Relaxed structures from a DFT study of Sb on Ga's site in GaSb (F-43m)

They can include metastable forms and reference structures, such as a clean host or a free molecule. Learned potentials proposed many of the starting structures, and made any amorphous part.

A periodic cell (Ga127Sb129, charge +2), relaxed in HSE06:
256
Lattice="-12.2812 12.2812 12.2812 12.2812 -12.2812 12.2812 12.2812 12.2812 -12.2812" pbc="T T T"
Sb 10.745 10.748 -10.745
Ga 9.212 9.219 -9.207
Ga 9.212 15.343 -9.214
Sb 10.749 7.683 -7.675
Sb 7.676 10.749 -7.675
Sb 10.745 13.814 -7.677
Sb 7.677 16.874 -7.674
Ga 15.357 6.144 -6.139
Ga 9.226 6.161 -6.124
Ga 6.143 9.219 -6.138
Ga 12.284 9.217 -6.139
Ga 9.21 12.283 -6.141
Ga 6.136 15.343 -6.138
Sb 4.595 4.616 -4.595
Sb 10.751 4.611 -4.6
Sb 16.886 4.604 -4.606
Sb 7.675 7.683 -4.602
Sb 13.816 7.676 -4.607
Sb 4.606 10.748 -4.605
Sb 10.744 10.746 -4.606
Sb 7.674 13.814 -4.605
Sb 4.604 16.879 -4.602
Ga 3.072 3.068 -3.059
Ga 15.357 3.072 -3.066
Ga 6.149 6.148 -3.062
Ga 12.287 6.147 -3.064
Ga 3.076 9.209 -3.074
Ga 9.212 9.217 -3.066
Ga 6.14 12.281 -3.07
Ga 3.068 15.345 -3.066
Ga 9.204 15.353 -3.074
Ga 6.131 18.414 -3.062
Ga 3.053 21.476 -3.05
Ga 9.226 3.086 -3.05
Sb 4.603 1.537 -1.523
Sb 10.749 1.535 -1.527
Sb 16.887 1.533 -1.535
Sb 1.535 4.605 -1.533
Sb 7.675 4.609 -1.527
Sb 13.816 4.604 -1.535
Sb 19.957 4.598 -1.539
Sb 4.605 7.677 -1.534
Sb 10.743 7.676 -1.535
Sb 16.876 7.665 -1.546
Sb 1.542 10.746 -1.539
Sb 7.673 10.747 -1.535
Sb 13.805 10.736 -1.546
Sb 4.607 13.815 -1.535
Sb 10.738 13.817 -1.539
Sb 1.536 16.886 -1.535
Sb 4.604 19.953 -1.528
Sb 1.531 23.027 -1.528
Ga 3.067 -0.004 0.008
Ga 9.212 0.004 0.008
Ga 15.351 0.002 0
Ga 21.491 -0.003 0
Ga 0.003 3.064 -0.002
Ga 6.144 3.072 0.008
Ga 12.284 3.072 0.006
Ga 18.425 3.062 -0.002
Ga 3.076 6.136 -0.002
Ga 9.212 6.144 0.006
Ga 15.353 6.129 0.002
Ga 0.02 9.194 -0.016
Ga 6.142 9.211 0
Ga 12.269 9.213 0.002
Ga 3.077 12.277 -0.002
Ga 9.202 12.285 -0.002
Ga 0.011 15.349 0.003
Ga 6.138 15.351 0
Ga 3.068 18.418 0.006
Ga -0.005 21.49 0.006
Sb 4.604 -1.536 1.539
Sb 10.745 -1.534 1.537
Sb 16.885 -1.532 1.535
Sb 1.534 1.534 1.537
Sb 7.676 1.536 1.539
Sb 13.816 1.533 1.536
Sb 19.957 1.532 1.535
Sb -1.532 4.598 1.535
Sb 4.606 4.605 1.537
Sb 10.744 4.604 1.535
Sb 16.884 4.593 1.533
Sb 1.542 7.672 1.535
Sb 7.673 7.676 1.536
Sb 13.805 7.665 1.525
Sb -1.503 10.742 1.531
Sb 4.608 10.745 1.535
Sb 10.733 10.744 1.533
Sb 1.547 13.818 1.533
Sb 7.672 13.817 1.535
Sb -1.525 16.897 1.526
Sb 4.607 16.887 1.536
Sb 1.536 19.958 1.535
Ga 3.07 -3.07 3.073
Ga 9.21 -3.07 3.068
Ga 15.348 -3.063 3.067
Ga -0.001 0 3.07
Ga 6.14 0 3.07
Ga 12.28 0 3.07
Ga 18.421 0 3.07
Ga 3.07 3.07 3.068
Ga 9.21 3.07 3.073
Ga 15.349 3.062 3.074
Ga 0.007 6.132 3.061
Ga 6.14 6.14 3.07
Ga 12.273 6.132 3.08
Ga 18.421 6.112 3.07
Ga 3.077 9.208 3.067
Ga 9.202 9.208 3.074
Ga 15.302 9.162 3.127
Ga 0.028 12.281 3.07
Ga 6.14 12.281 3.07
Ga 12.252 12.281 3.07
Ga -3.022 15.4 3.127
Ga 3.078 15.354 3.074
Ga 9.202 15.353 3.067
Ga 0.007 18.43 3.08
Sb 4.606 -4.606 4.604
Sb 10.744 -4.605 4.605
Sb 16.884 -4.594 4.607
Sb 1.534 -1.534 4.604
Sb 7.676 -1.536 4.602
Sb 13.816 -1.533 4.605
Sb 4.604 1.536 4.602
Sb 10.745 1.534 4.604
Sb 16.885 1.532 4.606
Sb 1.536 4.604 4.605
Sb 7.674 4.605 4.604
Sb 13.812 4.598 4.606
Sb 16.882 7.643 4.609
Sb -1.525 7.665 4.615
Sb 4.607 7.675 4.605
Sb 10.738 7.672 4.606
Sb 1.547 10.744 4.607
Sb 7.672 10.745 4.606
Sb 13.783 10.742 4.609
Sb -1.503 13.82 4.609
Sb 4.608 13.817 4.606
Sb 10.733 13.818 4.607
Sb -4.602 16.919 4.609
Sb 1.542 16.89 4.606
Sb 7.673 16.886 4.605
Sb -4.503 10.643 4.709
Ga 15.353 -6.129 6.138
Ga 6.144 -3.073 6.133
Ga 12.284 -3.072 6.134
Ga 3.067 0.003 6.133
Ga 9.212 -0.004 6.133
Ga 15.351 -0.002 6.141
Ga -0.005 3.072 6.134
Ga 6.136 3.072 6.133
Ga 12.277 3.064 6.142
Ga -3.073 6.129 6.138
Ga 3.068 6.144 6.134
Ga 9.204 6.136 6.142
Ga 0.011 9.213 6.138
Ga 6.138 9.211 6.14
Ga 3.078 12.285 6.143
Ga 9.202 12.277 6.143
Ga 6.142 15.351 6.141
Ga 15.335 6.12 6.157
Ga 12.26 9.195 6.157
Ga -3.022 12.338 6.189
Ga -6.084 15.4 6.189
Ga 0.02 15.367 6.157
Sb 10.744 -7.676 7.675
Sb 7.676 -4.609 7.668
Sb 13.816 -4.604 7.675
Sb 4.603 -1.537 7.664
Sb 10.749 -1.536 7.668
Sb 1.531 1.535 7.668
Sb 7.677 1.537 7.664
Sb 13.817 1.535 7.675
Sb -1.536 4.604 7.675
Sb 4.604 4.609 7.668
Sb 10.745 4.605 7.674
Sb -4.596 7.665 7.686
Sb 1.536 7.676 7.675
Sb 7.675 7.677 7.675
Sb 13.81 7.67 7.682
Sb -7.68 10.742 7.708
Sb -1.525 10.736 7.686
Sb 4.607 10.747 7.676
Sb 10.738 10.745 7.68
Sb -4.602 13.82 7.708
Sb 1.542 13.816 7.68
Sb 7.673 13.815 7.676
Ga 6.149 -6.149 9.203
Ga 12.287 -6.147 9.204
Ga 3.072 -3.068 9.199
Ga 9.226 -3.087 9.191
Ga -0.009 0.009 9.203
Ga 6.14 0 9.182
Ga 12.288 -0.009 9.203
Ga 3.053 3.086 9.191
Ga 9.208 3.068 9.199
Ga -0.007 6.147 9.204
Ga 6.131 6.148 9.203
Ga 12.274 6.134 9.217
Ga -3.073 9.213 9.222
Ga 3.068 9.217 9.207
Ga 9.204 9.209 9.215
Ga -6.141 12.281 9.24
Ga 0.007 12.29 9.219
Ga 6.14 12.281 9.211
Ga 12.272 12.272 9.219
Ga 9.212 15.345 9.207
Sb 10.744 -10.747 10.747
Sb 10.751 -4.612 10.74
Sb 7.679 -1.539 10.714
Sb 4.601 1.539 10.714
Sb 10.756 1.545 10.735
Sb -4.606 4.604 10.747
Sb 1.529 4.611 10.74
Sb 7.685 4.616 10.735
Sb -1.536 7.676 10.748
Sb 4.604 7.683 10.742
Sb 10.745 7.677 10.746
Sb 1.536 10.746 10.747
Sb 7.674 10.748 10.746
Sb -4.604 10.744 10.758
Ga 6.197 -3.119 12.232
Ga 9.259 -0.057 12.232
Ga 3.021 0.057 12.232
Ga 6.083 3.119 12.232
Ga 9.226 -6.161 12.265
Ga -0.021 3.086 12.265
Ga -3.077 6.144 12.279
Ga 3.053 6.161 12.265
Ga 9.208 6.152 12.284
Ga -6.145 9.208 12.289
Ga -0.005 9.217 12.28
Ga 6.136 9.219 12.279
Sb 4.501 -1.638 13.713
Sb 7.778 1.638 13.713
Sb 7.679 -4.638 13.812
Sb 1.502 1.539 13.812
Sb -1.544 4.609 13.816
Sb 4.601 4.638 13.812
Sb -4.607 7.676 13.818
Sb 1.531 7.683 13.816
Sb 7.677 7.688 13.814
Ga 9.259 -3.119 15.294
Ga 3.021 3.119 15.294
Ga -0.009 6.148 15.342
Sb 6.14 0 15.352
Ga -6.141 6.14 15.351
Ga 6.14 6.169 15.351
Sb 1.524 4.616 16.896
Sb 4.501 1.638 16.99
Ga -0.012 3.067 18.419
Ga -3.069 6.136 18.416
Ga 6.083 -3.119 18.471
Ga 3.021 -0.057 18.471
Sb 1.524 1.545 19.968

A periodic cell (Ga127Sb129, charge +1, net moment 1 μB), relaxed in HSE06:
256
Lattice="-12.2812 12.2812 12.2812 12.2812 -12.2812 12.2812 12.2812 12.2812 -12.2812" pbc="T T T"
Sb 10.745 10.747 -10.745
Ga 9.212 9.215 -9.209
Ga 9.212 15.347 -9.213
Sb 10.748 7.68 -7.676
Sb 7.677 16.879 -7.674
Ga 15.355 6.142 -6.14
Ga 9.219 6.153 -6.131
Ga 6.142 9.215 -6.139
Ga 12.282 9.215 -6.14
Ga 9.206 12.283 -6.145
Ga 6.138 15.347 -6.138
Sb 4.598 4.627 -4.584
Sb 10.748 4.608 -4.602
Sb 7.675 7.68 -4.602
Sb 13.815 7.675 -4.608
Sb 4.606 10.747 -4.605
Sb 10.738 10.746 -4.613
Sb 7.674 13.815 -4.605
Sb 4.605 16.882 -4.602
Ga 3.07 3.07 -3.062
Ga 9.219 3.079 -3.058
Ga 15.355 3.07 -3.069
Ga 12.284 6.144 -3.067
Ga 18.426 6.125 -3.085
Ga 6.145 6.156 -3.055
Ga 3.074 9.211 -3.071
Ga 9.21 9.215 -3.069
Ga 6.14 12.281 -3.07
Ga 12.265 12.286 -3.085
Ga 3.07 15.348 -3.069
Ga 9.206 15.351 -3.071
Ga 6.135 18.407 -3.055
Ga 3.06 21.483 -3.058
Sb 16.879 7.654 -1.556
Sb 13.794 10.739 -1.556
Sb 4.603 1.537 -1.527
Sb 10.748 1.535 -1.53
Sb 16.887 1.534 -1.535
Sb 23.019 1.535 -1.527
Sb 1.534 4.606 -1.532
Sb 7.675 4.608 -1.53
Sb 13.815 4.602 -1.536
Sb 19.956 4.601 -1.538
Sb 4.605 7.684 -1.527
Sb 10.742 7.675 -1.536
Sb 1.539 10.746 -1.538
Sb 7.674 10.747 -1.535
Sb 4.606 13.816 -1.535
Sb 10.741 13.816 -1.538
Sb 1.537 16.887 -1.536
Sb 7.675 16.879 -1.527
Sb 4.605 19.954 -1.53
Sb 1.531 23.027 -1.53
Ga 3.068 -0.002 0.005
Ga 9.212 0.002 0.005
Ga 15.355 0.002 0.005
Ga 21.487 -0.001 0.005
Ga 0.001 3.066 0
Ga 6.142 3.072 0.005
Ga 12.282 3.07 0.004
Ga 18.423 3.066 -0.002
Ga 3.074 6.139 0
Ga 9.21 6.142 0.004
Ga 15.351 6.132 0
Ga 0.012 9.201 -0.009
Ga 6.142 9.216 0.005
Ga 12.272 9.211 0
Ga 3.074 12.279 -0.002
Ga 9.206 12.283 -0.002
Ga 6.138 15.347 0.005
Ga 0.008 15.351 0
Ga 3.07 18.42 0.004
Ga -0.002 21.492 0.004
Sb 4.607 -1.533 1.536
Sb 10.745 -1.534 1.536
Sb 16.888 -1.534 1.537
Sb 1.535 1.534 1.537
Sb 7.673 1.533 1.536
Sb 13.816 1.534 1.536
Sb 19.954 1.534 1.537
Sb -1.533 4.601 1.536
Sb 4.606 4.605 1.537
Sb 10.738 4.598 1.535
Sb 16.884 4.598 1.533
Sb 1.539 7.673 1.536
Sb 7.674 7.676 1.536
Sb 13.794 7.654 1.529
Sb -1.516 10.744 1.533
Sb 4.606 10.748 1.538
Sb 10.738 10.744 1.533
Sb 1.542 13.818 1.533
Sb 7.674 13.814 1.537
Sb -1.515 16.908 1.529
Sb 4.606 16.886 1.536
Sb 1.542 19.965 1.535
Ga -3.021 9.161 3.037
Ga 3.074 -3.066 3.072
Ga 9.206 -3.066 3.069
Ga 15.349 -3.066 3.068
Ga -0.001 0 3.071
Ga 6.14 0 3.071
Ga 12.28 0 3.07
Ga 18.421 0 3.071
Ga 3.074 3.066 3.069
Ga 9.206 3.066 3.072
Ga 15.349 3.066 3.073
Ga 0.015 6.125 3.066
Ga 6.14 6.141 3.071
Ga 12.265 6.125 3.075
Ga 18.421 6.122 3.07
Ga 3.074 9.209 3.068
Ga 9.206 9.209 3.073
Ga 15.301 9.161 3.104
Ga 0.018 12.281 3.07
Ga 6.14 12.281 3.071
Ga 12.262 12.281 3.07
Ga -3.022 15.401 3.103
Ga 3.074 15.353 3.073
Ga 9.206 15.353 3.069
Ga 0.014 18.437 3.075
Sb 4.605 -4.605 4.605
Sb 10.738 -4.598 4.606
Sb 16.884 -4.598 4.607
Sb 1.535 -1.534 4.605
Sb 7.673 -1.533 4.605
Sb 13.816 -1.534 4.605
Sb 19.954 -1.534 4.604
Sb -1.536 1.534 4.605
Sb 4.607 1.533 4.605
Sb 10.745 1.534 4.604
Sb 16.888 1.534 4.604
Sb 1.542 4.598 4.606
Sb 7.674 4.605 4.605
Sb 13.813 4.601 4.605
Sb -1.515 7.654 4.612
Sb 4.606 7.676 4.605
Sb 10.741 7.673 4.605
Sb 16.884 7.656 4.607
Sb 1.542 10.744 4.608
Sb 7.674 10.748 4.604
Sb 13.796 10.744 4.607
Sb -1.516 13.818 4.607
Sb 4.605 13.814 4.604
Sb 10.738 13.818 4.608
Sb -4.604 16.906 4.607
Sb 1.539 16.889 4.605
Sb -4.473 10.612 4.738
Ga 15.351 -6.132 6.141
Ga 6.142 -3.072 6.136
Ga 12.282 -3.07 6.137
Ga 3.068 0.002 6.137
Ga 9.212 -0.002 6.136
Ga 15.356 -0.001 6.136
Ga -0.002 3.07 6.137
Ga 6.138 3.072 6.136
Ga 12.279 3.066 6.141
Ga -3.071 6.132 6.141
Ga 3.07 6.142 6.137
Ga 9.206 6.139 6.141
Ga 0.007 9.211 6.141
Ga 6.138 9.216 6.136
Ga 3.074 12.283 6.143
Ga 9.206 12.279 6.143
Ga 6.141 15.347 6.136
Ga 0.011 15.361 6.15
Ga 15.341 6.128 6.15
Ga -6.175 9.161 6.19
Ga 12.268 9.202 6.15
Ga -3.022 12.314 6.19
Ga -6.108 15.401 6.19
Sb 10.743 -7.675 7.677
Sb 7.675 -4.608 7.671
Sb 13.815 -4.602 7.677
Sb 4.603 -1.537 7.668
Sb 10.748 -1.535 7.671
Sb 1.532 1.535 7.671
Sb 7.677 1.537 7.668
Sb 13.823 1.535 7.668
Sb -1.535 4.603 7.677
Sb 4.605 4.608 7.671
Sb 10.746 4.606 7.673
Sb -4.6 7.654 7.697
Sb 1.537 7.675 7.677
Sb 7.675 7.684 7.668
Sb 13.813 7.673 7.679
Sb -7.678 10.744 7.696
Sb -1.515 10.739 7.697
Sb 4.606 10.747 7.676
Sb 10.741 10.746 7.679
Sb -4.604 13.818 7.696
Sb 1.539 13.816 7.679
Sb 7.674 13.816 7.676
Sb 4.605 16.879 7.668
Ga 12.284 -6.144 9.208
Ga 3.07 -3.07 9.203
Ga 9.22 -3.08 9.199
Ga 6.14 0 9.192
Ga 12.296 -0.005 9.196
Ga 3.06 3.08 9.199
Ga 9.21 3.07 9.203
Ga -0.004 6.144 9.208
Ga 12.277 6.137 9.215
Ga 6.135 6.156 9.196
Ga -3.071 9.211 9.219
Ga 3.07 9.215 9.21
Ga 9.206 9.211 9.212
Ga -6.141 12.281 9.23
Ga 0.014 12.286 9.226
Ga 6.14 12.281 9.211
Ga 12.265 12.277 9.227
Ga 9.21 15.348 9.21
Sb 10.748 -4.608 10.743
Sb 7.677 -1.537 10.726
Sb 4.603 1.537 10.726
Sb 10.767 1.542 10.725
Sb 1.532 4.608 10.743
Sb 7.682 4.627 10.725
Sb -1.535 7.675 10.749
Sb 4.605 7.68 10.743
Sb 10.746 7.679 10.746
Sb 7.674 10.747 10.746
Sb -4.604 10.744 10.754
Sb 1.542 10.746 10.754
Ga 6.173 -3.12 12.231
Ga 3.02 0.033 12.232
Ga 9.26 -0.033 12.231
Ga 6.107 3.12 12.232
Ga 9.22 -6.153 12.272
Ga -0.013 3.08 12.272
Ga -3.075 6.142 12.282
Ga 9.21 6.149 12.282
Ga 3.06 6.153 12.272
Ga -6.143 9.209 12.286
Ga -0.002 9.215 12.281
Ga 6.138 9.215 12.279
Sb 4.472 -1.669 13.683
Sb 7.809 1.668 13.682
Sb 7.677 -4.626 13.815
Sb 1.515 1.537 13.815
Sb -1.54 4.608 13.817
Sb 4.603 4.625 13.815
Sb -4.607 7.676 13.818
Sb 1.532 7.68 13.817
Sb 7.677 7.683 13.815
Ga 3.02 3.12 15.319
Ga -0.016 6.156 15.347
Sb 6.14 0 15.352
Ga -6.141 6.141 15.352
Ga 6.14 6.16 15.352
Sb -4.607 4.605 16.886
Sb 1.513 4.627 16.893
Sb 4.471 1.669 17.021
Ga -0.009 3.07 18.422
Ga -3.071 6.139 18.418
Ga 3.02 -0.033 18.472
Sb 1.513 1.542 19.979

A periodic cell (Ga127Sb129), relaxed in HSE06:
256
Lattice="-12.2812 12.2812 12.2812 12.2812 -12.2812 12.2812 12.2812 12.2812 -12.2812" pbc="T T T"
Sb 10.745 10.747 -10.745
Ga 9.212 9.212 -9.21
Sb 10.748 7.678 -7.676
Ga 9.214 6.146 -6.137
Ga 15.353 6.14 -6.141
Ga 6.141 9.212 -6.139
Ga 12.28 9.213 -6.141
Ga 9.202 12.282 -6.149
Ga 6.139 15.35 -6.138
Sb 4.601 4.635 -4.575
Sb 10.746 4.606 -4.604
Sb 7.675 7.678 -4.603
Sb 13.815 7.675 -4.609
Sb 4.606 10.747 -4.605
Sb 10.732 10.746 -4.618
Sb 7.675 13.816 -4.605
Sb 4.606 16.885 -4.602
Ga 3.068 3.072 -3.065
Ga 9.214 3.074 -3.064
Ga 15.353 3.069 -3.071
Ga 21.49 3.068 -3.069
Ga 12.282 6.141 -3.069
Ga 18.422 6.12 -3.091
Ga 3.072 9.212 -3.069
Ga 9.209 9.213 -3.071
Ga 15.35 9.21 -3.075
Ga 6.14 12.281 -3.07
Ga 12.26 12.282 -3.091
Ga 3.071 15.349 -3.071
Ga 9.208 15.35 -3.069
Ga 3.066 21.489 -3.064
Ga 6.141 6.162 -3.049
Ga 6.14 18.401 -3.049
Sb 16.882 7.646 -1.564
Sb 13.786 10.742 -1.564
Sb 4.603 1.537 -1.531
Sb 10.748 1.535 -1.533
Sb 16.887 1.535 -1.534
Sb 23.013 1.535 -1.521
Sb 1.533 4.607 -1.531
Sb 7.675 4.608 -1.533
Sb 13.815 4.602 -1.536
Sb 19.956 4.603 -1.537
Sb 4.605 7.689 -1.521
Sb 10.742 7.674 -1.536
Sb 1.537 10.747 -1.537
Sb 7.675 10.747 -1.534
Sb 4.606 13.816 -1.534
Sb 10.743 13.816 -1.537
Sb 1.538 16.888 -1.536
Sb 7.675 16.873 -1.521
Ga 3.068 -0.001 0.002
Ga 9.212 0.001 0.002
Ga 15.36 0.001 0.009
Ga 21.483 -0.001 0.009
Ga -0.001 3.068 0.002
Ga 6.141 3.072 0.002
Ga 12.28 3.069 0.003
Ga 18.422 3.069 -0.001
Ga 3.072 6.142 0.002
Ga 9.209 6.14 0.003
Ga 15.349 6.136 -0.001
Ga 0.006 9.207 -0.003
Ga 6.141 9.22 0.009
Ga 12.276 9.209 -0.001
Ga 3.071 12.28 -0.001
Ga 9.209 12.282 -0.001
Ga 6.14 15.343 0.009
Ga 0.004 15.353 -0.001
Ga 3.071 18.423 0.003
Ga 0.001 21.493 0.003
Sb 4.609 -1.531 1.534
Sb 10.745 -1.534 1.536
Sb 16.891 -1.537 1.54
Sb 1.535 1.535 1.536
Sb 7.671 1.531 1.534
Sb 13.816 1.535 1.536
Sb 19.952 1.537 1.54
Sb -1.533 4.603 1.536
Sb 4.606 4.605 1.536
Sb 10.732 4.592 1.536
Sb 16.884 4.602 1.534
Sb 13.787 7.647 1.532
Sb 1.537 7.673 1.536
Sb 7.675 7.676 1.536
Sb -1.526 10.746 1.536
Sb 10.742 10.744 1.534
Sb 4.604 10.751 1.54
Sb 1.539 13.818 1.534
Sb 7.677 13.812 1.54
Sb -1.506 16.916 1.532
Sb 4.606 16.886 1.536
Sb 1.548 19.97 1.536
Ga 3.078 -3.062 3.071
Ga 9.202 -3.061 3.07
Ga 15.349 -3.069 3.07
Ga 0 0 3.071
Ga 6.14 0 3.071
Ga 12.281 0 3.071
Ga 18.421 0 3.071
Ga -3.069 3.069 3.07
Ga 3.079 3.062 3.07
Ga 9.202 3.062 3.071
Ga 15.349 3.069 3.072
Ga 0.021 6.119 3.07
Ga 6.14 6.141 3.071
Ga 12.26 6.12 3.071
Ga 18.421 6.129 3.071
Ga -3.02 9.161 3.058
Ga 3.071 9.209 3.07
Ga 9.209 9.209 3.072
Ga 15.302 9.162 3.084
Ga 0.011 12.282 3.071
Ga 6.14 12.281 3.071
Ga 12.269 12.281 3.071
Ga -3.022 15.401 3.084
Ga 3.071 15.353 3.072
Ga 0.02 18.443 3.071
Sb 4.606 -4.605 4.605
Sb 10.732 -4.592 4.606
Sb 16.884 -4.602 4.608
Sb 1.535 -1.534 4.605
Sb 7.671 -1.53 4.607
Sb 13.816 -1.534 4.605
Sb 19.952 -1.537 4.601
Sb -1.536 1.535 4.605
Sb 4.61 1.531 4.607
Sb 10.745 1.535 4.605
Sb 16.891 1.537 4.601
Sb -4.604 4.602 4.608
Sb 1.548 4.592 4.606
Sb 7.675 4.605 4.605
Sb 13.813 4.603 4.605
Sb -1.506 7.646 4.61
Sb 4.606 7.676 4.605
Sb 10.743 7.673 4.605
Sb 16.887 7.666 4.606
Sb 1.539 10.744 4.608
Sb 13.806 10.747 4.606
Sb 7.677 10.751 4.601
Sb -1.526 13.816 4.606
Sb 4.604 13.812 4.601
Sb -4.606 16.896 4.606
Sb 1.537 16.889 4.605
Sb -4.45 10.59 4.761
Ga 9.209 -6.14 6.139
Ga 15.35 -6.136 6.142
Ga 6.141 -3.072 6.14
Ga 12.28 -3.069 6.139
Ga 3.068 0.001 6.14
Ga 9.212 -0.001 6.14
Ga 15.36 -0.001 6.133
Ga 0 3.069 6.139
Ga 6.139 3.072 6.14
Ga 12.282 3.068 6.14
Ga -3.069 6.136 6.143
Ga 3.071 6.14 6.139
Ga 9.208 6.142 6.14
Ga 15.347 6.135 6.145
Ga 0.004 9.21 6.142
Ga 6.14 9.22 6.132
Ga 12.275 9.207 6.145
Ga 3.071 12.282 6.143
Ga 9.209 12.28 6.143
Ga 6.141 15.343 6.132
Ga 0.006 15.355 6.145
Ga -6.154 9.161 6.191
Ga -3.021 12.294 6.191
Ga -6.128 15.401 6.191
Sb 10.742 -7.674 7.678
Sb 7.675 -4.608 7.674
Sb 13.815 -4.602 7.677
Sb 4.603 -1.537 7.672
Sb 10.748 -1.535 7.674
Sb 1.532 1.535 7.674
Sb 7.677 1.537 7.672
Sb 13.829 1.535 7.663
Sb -1.534 4.602 7.678
Sb 4.605 4.608 7.674
Sb 10.747 4.607 7.672
Sb -4.602 7.646 7.706
Sb 1.538 7.675 7.677
Sb 7.675 7.689 7.663
Sb 13.816 7.675 7.677
Sb -7.676 10.747 7.686
Sb -1.506 10.742 7.706
Sb 4.606 10.747 7.676
Sb 10.743 10.747 7.679
Sb -4.606 13.816 7.685
Sb 1.537 13.816 7.679
Sb 7.675 13.816 7.676
Sb 4.605 16.874 7.663
Ga 12.282 -6.141 9.211
Ga 9.214 -3.074 9.206
Ga 6.14 0 9.2
Ga 12.302 -0.001 9.19
Ga 3.066 3.074 9.205
Ga 9.212 3.072 9.206
Ga -0.001 6.142 9.211
Ga 12.28 6.14 9.212
Ga 6.139 6.162 9.19
Ga -3.069 9.21 9.216
Ga 3.071 9.213 9.212
Ga 9.208 9.212 9.21
Ga -6.141 12.282 9.222
Ga 0.021 12.282 9.233
Ga 6.14 12.281 9.211
Ga 12.26 12.281 9.233
Sb 10.746 -4.606 10.746
Sb 7.675 -1.535 10.737
Sb 4.605 1.535 10.737
Sb 10.775 1.539 10.717
Sb 1.534 4.606 10.746
Sb 7.679 4.635 10.717
Sb -7.676 7.673 10.749
Sb 4.605 7.678 10.744
Sb 10.747 7.679 10.745
Sb -10.749 10.747 10.749
Sb 7.675 10.747 10.747
Sb -1.534 7.675 10.75
Sb -4.604 10.744 10.75
Sb 1.548 10.746 10.76
Ga 6.153 -3.12 12.232
Ga 3.02 0.013 12.232
Ga 9.26 -0.013 12.232
Ga 6.127 3.12 12.232
Ga 9.214 -6.146 12.278
Ga -0.006 3.074 12.278
Ga -3.073 6.14 12.283
Ga 3.066 6.147 12.278
Ga 9.212 6.146 12.28
Ga -6.142 9.209 12.283
Ga 0.001 9.213 12.283
Ga 6.139 9.212 12.28
Sb 4.45 -1.69 13.662
Sb 7.83 1.69 13.661
Sb 7.675 -4.615 13.817
Sb 1.525 1.535 13.817
Sb -1.538 4.608 13.817
Sb 4.605 4.615 13.817
Sb -4.606 7.676 13.817
Sb 1.532 7.678 13.817
Sb 7.677 7.68 13.815
Ga 3.02 3.121 15.339
Sb 6.14 0 15.352
Ga -3.072 3.072 15.351
Ga -6.141 6.141 15.352
Ga -0.022 6.162 15.351
Ga 6.14 6.152 15.352
Sb -1.539 1.537 16.889
Sb -4.606 4.605 16.886
Sb 1.505 4.636 16.891
Sb 4.449 1.691 17.042
Ga -0.005 3.072 18.424
Ga 3.02 -0.013 18.472
Sb 1.505 1.539 19.987
